Simulation summary

With DFT (r2SCAN), we obtain for Pt diffusion by exchange with a vacancy in tantalum monocarbide in Fm-3m, #225 (on C's site, paired with a vacancy of C) (remark: not checked against measurements; activation energies built on it missed their lab check) an activation energy for migration in three dimensions of 3.42 eV and a highest saddle-point energy for solute jumps, relative to the most stable solute–vacancy pair of 2.82 eV.
Calculations on interstitial Co diffusion in divanadium nitride in P-31m, #162 with optB86b-vdW on r2SCAN geometries (remark: not checked against measurements) yield an E_m in the (001) plane of 1.71 eV, an activation energy for migration in three dimensions of 2.10 eV and a highest saddle-point energy along the Co diffusion path relative to bulk Co of 4.88 eV.
Calculations on interstitial Sn diffusion in pentatitanium trisilicide in P63/mcm, #193 with optB86b-vdW on r2SCAN geometries (remark: not checked against measurements; a structure wasn't relaxed in its final electronic state) yield an activation energy for migration in the [001] direction of 2.83 eV, an E_m (3D), upper bound of 5.57 eV, a highest saddle-point energy along the Sn diffusion path relative to bulk Sn of 3.70 eV, a ΔE (true interstitial − most stable form, on a host atom's site) of 1.16 eV and an interstitial migration energy E_m along a path that never takes a substitutional site of 1.66 eV.
Calculations on Ga migration by the vacancy mechanism in θ-TaN in P-6m2 (path: the lowest for long-range travel within one plane, on Ta's site, paired with a vacancy of Ta) with DFT (r2SCAN) (remark: not checked against measurements) yield an activation energy for migration of 3.15 eV.
With DFT (PBEsol), we obtain for diffusion of the interstitial O in bulk CsCl-type RhAl (remark: not checked against measurements) a diffusion barrier of 0.26 eV.
Calculations on Pd-Al divacancy in AlPd in P213, #198 with RPBE (remark: the same calculation in r2SCAN missed its lab check on diffusion in compounds) yield an activation energy for migration of 0.72 eV and an activation energy for diffusion (formation + migration), stoichiometric crystal at 300 °C of 3.58 eV.
With RPBE, we obtain for the Si vacancy on Ni/Si-terminated fluorite NiSi2(331) (ideal cut, lowest-energy termination) (remark: the same calculation in r2SCAN missed its lab check on pure metals' adatoms; this ideal face wouldn't be stable in equilibrium) a hopping barrier along [-110] of 0.85 eV and a migration barrier across [-110] of 1.49 eV.
Calculations on diffusion of the Si self-interstitial along the (112)[1-10] symmetric tilt grain boundary in C11b WSi2 with DFT (r2SCAN) (remark: not checked against measurements) yield a migration barrier E_m, [1-10] direction of 1.46 eV, a migration barrier E_m, [11-1] direction of 1.11 eV, an excess migration barrier over bulk for the easiest direction of 0.66 eV and a migration barrier in the easiest direction minus the bulk's, plus the segregation energy of -4.25 eV.
With RPBE, we obtain for diffusion of the Sc self-interstitial along the Σ11 (113)[1-10] symmetric tilt grain boundary in L12 Al3Sc (remark: not checked against measurements; a path might leave an antisite behind) a migration barrier E_m, [1-10] direction of 1.43 eV.
With DFT (r2SCAN), we obtain for vacancy-assisted diffusion of substitutional N on Si sites in 4H-carborundum in P63mc, #186 (path: the lowest for long-range travel within one plane, charge -2) (remark: not checked against measurements) an activation energy for migration of 5.85 eV and an activation volume for migration (positive when the barrier increases with pressure) of 7.9 Å^3.
With DFT (PBEsol), we obtain for the Hf adatom on the mixed Al/Hf-terminated HfAl(001) surface (CrB structure) (ideal cut) (remark: the same calculation in r2SCAN missed its lab check on pure metals' adatoms; its lowest form is Hf on Al's site plus Al adatom; a lower path may exist; this ideal face wouldn't be stable in equilibrium) a migration barrier across [100] of 2.36 eV, a migration energy barrier E_m across [100] with respect to the path's lowest metastable configuration of 1.92 eV and an E_saddle (⊥ [100], relative to the unreconstructed defect) of 1.15 eV.
With DFT (PBEsol), we obtain for Cu on Al's site paired with one Al vacancy in AlCu in C2/m, #12 (cell with β = 125°) (remark: the same calculation in r2SCAN missed its lab check on diffusion in compounds; its lowest form is Cu vacancy plus 2 × Cu on Al's site; a lower path may exist) an a-axis diffusion barrier of 1.65 eV, a total activation enthalpy of diffusion along [100], ΔH_f + ΔH_m, at stoichiometry and 300 °C of 2.91 eV, a diffusion barrier along [100] with the lowest metastable state along the pathway as the energy zero of 1.39 eV, a b-axis migration barrier of 1.27 eV, an activation energy for diffusion along b (formation + migration), stoichiometric crystal at 300 °C of 2.53 eV and a transition-state energy for migration along the b axis, referenced to the unreconstructed defect of 1.00 eV.
Calculations on interstitial N diffusion in magnesia in Fm-3m, #225 (path: the lowest for long-range travel, charge -1) with DFT (r2SCAN) (remark: not checked against measurements) yield an activation energy for migration of 1.27 eV.
Calculations on Mo diffusion by exchange with a vacancy in metallic rhodium in Fm-3m, #225 (on Rh's site, paired with a vacancy of Rh) with RPBE on r2SCAN geometries (remark: not checked against measurements; a lower, disordered structure isn't counted) yield an activation energy for migration in three dimensions of 1.87 eV, a highest saddle-point energy for solute jumps, relative to the most stable solute–vacancy pair of 1.87 eV and a solute–vacancy binding energy (positive = attractive) of -0.05 eV.
With RPBE on r2SCAN geometries, we obtain for Ag diffusion by exchange with a vacancy in niobium subnitride in P-31m, #162 (on Nb's site, paired with a vacancy of Nb) (remark: not checked against measurements; activation energies built on it missed their lab check) an E_m in the (001) plane of 3.21 eV, an E_m (3D), upper bound of 3.56 eV and a highest saddle-point energy for solute jumps, relative to the most stable solute–vacancy pair of 0.79 eV.
Calculations on Pt diffusion by exchange with a vacancy in moly disilicide in I4/mmm, #139 (on Mo's site, paired with a vacancy of Mo) with DFT (r2SCAN) (remark: not checked against measurements; an upper bound; activation energies built on it missed their lab check) yield an E_m in the (001) plane of 6.22 eV, an E_m (3D), upper bound of 7.06 eV and a highest saddle-point energy for solute jumps, relative to the most stable solute–vacancy pair of 4.68 eV.
With RPBE, we obtain for the Sc adatom on ScAl(111) (CsCl prototype, Sc-terminated) (ideal cut, lowest-energy termination) (remark: the same calculation in r2SCAN missed its lab check on pure metals' adatoms; this ideal face wouldn't be stable in equilibrium) a hopping barrier of 0.83 eV and an activation energy for diffusion (formation + migration), stoichiometric crystal at 300 °C of 1.61 eV.
With DFT (r2SCAN), we obtain for vacancy-assisted diffusion of substitutional B on Si sites in c-elemental silicon (path: the lowest for long-range travel, charge 0) an activation energy for migration of 2.49 eV.
Calculations on diffusion of the interstitial O along the Σ3 (111)[1-10] symmetric tilt grain boundary in CsCl-type NiAl with DFT (PBEsol) (remark: not checked against measurements) yield a migration barrier E_m, [1-10] direction of 1.01 eV, a migration barrier E_m, [11-2] direction of 1.01 eV, an excess migration barrier over bulk for the easiest direction of 0.85 eV and a migration barrier in the easiest direction minus the bulk's, plus the segregation energy of -0.47 eV.
Calculations on vacancy-assisted diffusion of substitutional Al on Ga sites in zinc-blende gallium(III) arsenide (path: the lowest for long-range travel, charge -3) with hybrid DFT (HSE06) yield an activation energy for migration of 2.02 eV.
Calculations on interstitial Sn diffusion in hafnium dioxide in Pca21, #29 (path: the lowest for long-range travel along one line, charge +4) with hybrid DFT (HSE06) (remark: depends on the cell's size; not checked against measurements) yield an activation energy for migration of 2.71 eV, an activation volume for migration (positive when the barrier increases with pressure) of -1.3 Å^3, a strain derivative of the migration barrier for biaxial strain in the (001) plane (tensile positive) of 45 meV/% and a strain derivative of the migration barrier for uniaxial stress along [100] (tensile strain positive) of 13 meV/%.
With RPBE, we obtain for Al-Ti divacancy in titanium trialuminide in I4/mmm, #139 (D022 structure) (remark: the same calculation in r2SCAN missed its lab check on diffusion in compounds) a basal-plane migration energy of 1.28 eV and an E_a for diffusion in the a–b plane, formation energy included, stoichiometric material at 300 °C of 4.37 eV.
Calculations on diffusion of the interstitial Cu along the Σ13 (510)[001] symmetric tilt grain boundary in rock-salt TiN with RPBE (remark: not checked against measurements) yield a migration barrier E_m, [001] direction of 0.41 eV.
With DFT (r2SCAN), we obtain for V_Ca in calcium disilicide in R-3m, #166 (remark: this method missed its lab check on diffusion in compounds; a lower path may exist) a migration energy E_m (∥ c) of 5.44 eV and a Q∥c (formation plus migration), stoichiometric crystal at 300 °C of 6.42 eV.